DFT results

Crystal	Space group	System	Theory	Remark	Result	lab value
yttrium scandium oxide YSc3O6	P2_1/m, #11	-	r2SCAN	-	crystal elongation from the Wulff construction 1.18; flatness of the Wulff polyhedron 1.02; fraction of the Wulff shape covered by the predominant {hkl} family 30 %; area-weighted mean surface energy from the Wulff construction 1.38 J m-2; 5 nm particle formation energy -3.691 eV per atom; Wadell sphericity of the Wulff polyhedron 0.921	-
In3AsS3	Cm, #8	-	r2SCAN	-	atomic volume 28.1 Å³ per atom	-
h-ZrRuAs	-	-	r2SCAN+rVV10	-	compression modulus 206 GPa	-
τ-zirconium(IV) hydrogen phosphate	-	-	r2SCAN	-	E_form -2.44 eV per atom	Zr(HPO4)2 (ζ): formation enthalpy = -756.2 kcal/mol (298 K, from sample refluxed in 12 M H3PO4 for 330 h, solution calorimetry)
hafnium antimonide Hf3Sb	I-4, #82	(1 1 0) face	r2SCAN	-	non-dissociative NH3 adsorption energy with the r2SCAN functional -1.12 eV	-
YZnSn intermetallic	P6_3/mmc, #194	-	r2SCAN	-	mass per unit volume 6.53 g/cc; E_compound − E_competing phases -63 meV per atom; E_coh per atom 3.64 eV per atom; Fermi-level density of states 0.15 per eV per atom	-
beta-diniobium carbide	P-31m, #162	Ge as a dilute alloying solute	r2SCAN	-	Nb-site substitutional solution enthalpy of Ge 3.11 eV; Nb-site substitutional solution enthalpy of Ge at solute saturation 4.36 eV; ΔV per Ge-for-Nb substitution -0.6 Å3	-
zirconium zinc oxide Zr4Zn2O	Fd-3m, #227	(1 1 1) face	r2SCAN	on the Zr side of (111), next to Zr	r2SCAN activation energy for CH4 dissociation from the gas phase 0.228 eV; r2SCAN E_act for CH4_ads dissociation 0.36 eV; energy of the CH4 dissociation transition state with the r2SCAN functional 0.23 eV; final-state energy for CH4 dissociation onto adjacent sites (r2SCAN) -1.75 eV	-
Tl2Cu2SnTe4	Ibam	-	r2SCAN	-	atomic volume 30.7 Å³ per atom	-
Ni2GeO4	Fd-3m	-	r2SCAN	-	net magnetic moment μ 0.00 μB/atom	-
barium bismuth selenide Ba6Bi13Se26	Pm, #6	-	r2SCAN+rVV10	-	shear modulus μ 20 GPa; E 52 GPa	-
bismuth selenide Bi2Se	P-3m1, #164	-	rev-vdW-DF2	-	atomic volume 31.8 Å³ per atom	-
rutile SnO2	P42/mnm	-	B3LYP	-	calculated Eg^dir 2.83 eV; mass per unit volume 6.75 g/cc; E_compound − E_competing phases -395 meV per atom	band gap = 3.5 eV (n-type electrode), density = 7 g/cm³ (288 to 298 K)
Ru2Pt3 intermetallic	I4/mmm, #139	(1 0 3) face	r2SCAN	-	work function Φ 5.06 eV	-
Zr4BN2	C2/m, #12	-	r2SCAN+rVV10	-	compression modulus 175 GPa	-
calcium titanium oxide Ca2TiO4	I4/mmm, #139	(1 1 0) face	r2SCAN+rVV10	-	E_vac − E_VBM 6.08 eV	-
Sc6SbSe3	P2_1/m, #11	-	r2SCAN	-	shear modulus μ 34 GPa; E 87 GPa	-
CuAu-I ordered InGaAs2	-	-	r2SCAN+rVV10	-	compression modulus 66 GPa	-
YIn(BO3)2	R-3	-	r2SCAN	-	atomic volume 11.2 Å³ per atom	-
orthorhombic magnesium germanium nitride (1 2 0)	Pna2_1, #33	-	r2SCAN	-	E_surf 1.95 J m-2	-
thallium indium sulfide TlIn3S5	C2/m, #12	-	r2SCAN	-	largest principal effective mass of holes 5.62 m0; separation ΔE between the top valence band and the next lower band at the hole band edge 0.33 eV; smallest separation ΔE_min to the next band for near-edge hole states 0.04 eV; absolute VBM offset between spin channels 0.00 eV	-
Sr2Sn3O8	C2/m	-	r2SCAN	-	E_form -2.32 eV per atom	-
Ti3Sn2O10	P42/mnm	-	r2SCAN+rVV10	-	atomic volume 11.0 Å³ per atom	-
Ni3RuSi4	Pm	-	r2SCAN	-	atomic volume 12.3 Å³ per atom	-